At the HSE06 level, ZrIrBi [F-43m] shows a calculated band-gap energy of 0.98 eV.
According to HSE06, BaSr2Ti2O7 [I4/mmm] has a calculated band-gap energy of 3.34 eV.
At the HSE06 level, Ba3GaS4Cl [I4/mcm] shows a calculated band-gap energy of 3.92 eV.
At the r2SCAN level, BiPa2SbO8 [I-4m2] shows a calculated band-gap energy of 1.80 eV.
At the HSE06 level, Ca4Cu3In2P5 [P-6m2] shows a calculated band-gap energy of 0.74 eV.
At the HSE06 level, Mg2SnCl6 [P-31m] shows a calculated band-gap energy of 4.06 eV.
According to r2SCAN, copper(II) sulfide [P-3m1] has a calculated band-gap energy of 0.00 eV.
According to HSE06, MgAl2GeSb4 [I-4] has a calculated band-gap energy of 0.62 eV.
According to r2SCAN+rVV10, Li3SnSb3Te7 [R3] has a calculated band-gap energy of 0.49 eV.
According to HSE06, Sb2Te [C2/c] has a calculated band-gap energy of 0.00 eV.
According to HSE06, CdIn2Te3Se [P1] has a calculated band-gap energy of 1.64 eV.
At the r2SCAN+rVV10 level, AgIn2Te3I [Cm] shows a calculated band-gap energy of 0.80 eV.
At the HSE06 level, BaCa6O7 [Immm] shows a calculated band-gap energy of 3.81 eV.
At the HSE06 level, barium hydride bromide [P4/nmm] shows a calculated band-gap energy of 4.10 eV.
According to r2SCAN, LBO (LiB3O5) [Pna21] has a calculated band-gap energy of 7.16 eV. When it is measured, the optical gap is 8.0 eV (single crystal, absorption edge at 155 nm).
According to GW (G0W0@r2SCAN), Ca2MgN2 [Pbcn] has a calculated band-gap energy of 2.74 eV.